Calculated properties

ordered Hf0.5Zr0.5O2 [I41md], at 300 K by r2SCAN meta-GGA → lattice thermal conductivity (a) 13 W/(m K), lattice thermal conductivity (b) 13 W/(m K), lattice thermal conductivity (c) 19 W/(m K)